Calculated properties

We ran hybrid DFT (HSE06) on Ag2BeGeS4 (I-4) and found that its lowest formation energy of an AB + BA antisite defect pair is 1.19 eV. When Zr6RuBi2 (P-62m) is calculated with DFT (r2SCAN), the lowest formation energy of an AB + BA antisite defect pair is 1.39 eV. We ran r²SCAN+rVV10 on YCuTe2 (P2/m) (remark: another defect is cheaper) and found that its lowest formation energy of an AB + BA antisite defect pair is 1.90 eV. When LiB6C (Amm2) is calculated with DFT (r2SCAN) (remark: another defect is cheaper), the lowest formation energy of an AB + BA antisite defect pair is 8.33 eV. We ran DFT (r2SCAN) on Mn3Al2Ge (Cmmm) and found that its lowest formation energy of an AB + BA antisite defect pair is 0.08 eV. We ran DFT (r2SCAN) on Fe3Ni4Al (I4/mmm) and found that its lowest formation energy of an AB + BA antisite defect pair is -0.02 eV. We ran DFT (r2SCAN) on wurtzite-stannite Li2CdGeS4 and found that its lowest formation energy of an AB + BA antisite defect pair is 0.28 eV. When InSiSe3 (P-31m) is calculated with DFT (r2SCAN), the lowest formation energy of an AB + BA antisite defect pair is 2.52 eV. When NaRhBi (P4/nmm) is calculated with DFT (r2SCAN), the lowest formation energy of an AB + BA antisite defect pair is 1.74 eV. When Cd2Ge2SbP3 (C2) is calculated with r²SCAN+rVV10, the lowest formation energy of an AB + BA antisite defect pair is 0.92 eV. We ran DFT (r2SCAN) on Sn2Te3 (R-3m) and found that its lowest formation energy of an AB + BA antisite defect pair is 1.23 eV. We ran r²SCAN+rVV10 on BaCaBi3 (Pnna) and found that its lowest formation energy of an AB + BA antisite defect pair is 0.39 eV.